First-principles data

Formula & Space group & Case & Method & Remark & Result \\
\hline
NiCu5 & Amm2 & neutral Cu vacancy (site 3 of 5), 36-atom cell, Ni-rich & r2SCAN & - & defect formation enthalpy ΔH_f 1.11 eV \\
YRh2Zn4 & P42/mnm & (1 0 0) face, 7.4 Å film & optB88-vdW & - & workfunction 4.24 eV \\
Sc4Al2As5Se & P1 & - & MACE-MPA-0 (machine-learned potential) & - & G_VRH 42.67 GPa; Young's modulus (Voigt–Reuss–Hill average) 106.9 GPa; highest Γ-point phonon frequency of the simulation cell 250.5 cm^-1; mixing enthalpy with respect to C2/m Sc6As5Se and C2/m Al6As5Se 81.36 meV per atom; Voigt-Reuss-Hill Poisson ratio ν_VRH 0.253; longitudinal sound velocity v_l (polycrystalline) 5.226 km s⁻¹ \\
ScZn2Ga & P4/mmm & - & r2SCAN & - & density of states N(E) averaged over approximately E_F ± 0.4 eV 0.508 states/eV per atom \\
Lu5Tl3 & P63/mcm & neutral Tl-on-Lu antisite (8-fold site), 32-atom cell, Tl-rich & r2SCAN & - & defect formation enthalpy ΔH_f 0.69 eV \\
ordered W0.75Mo0.25Se0.75Te1.25 & Cm & Nb dopant on a W site (Nb_W) (site 2 of 3), 1 in 6 & rVV10 & doubtful & total spin moment per cell 0.412 μ_B; max. atomic spin moment m_s 0.086 μ_B \\
SrCaRuH6 & F-43m & - & r2SCAN & - & formation energy -0.69 eV/atom \\
Li2CaAg2As2 & R-3m & - & PET-OMat-S (machine-learned potential) & - & formation energy -0.62 eV/atom \\